MS-PBEl predicts that NbCo [R-3m] (remark: doubtful: it includes the strain energy of another functional's geometry) has an energy relative to the Pmma structure of 262.0 meV/atom.

PET-MAD-S 1.6 (machine-learned potential) predicts that GeSe [P6_3/mmc] (remark: doubtful: it includes the strain energy of another functional's geometry) has an energy relative to the Pmma structure of 140.4 meV/atom.

SCAN gives TaRh [Pnma] (remark: doubtful: it includes the strain energy of another functional's geometry) an energy relative to the Pmma structure of 43.08 meV/atom.

RPA@r2SCAN gives intermetallic MoAg [Pm-3m] an energy relative to the Pmma structure of 437.0 meV/atom.

SCAN predicts that NiIn5 [P4/mmm] (remark: doubtful: it includes the strain energy of another functional's geometry) has an energy relative to the Pmma structure of 84.61 meV/atom.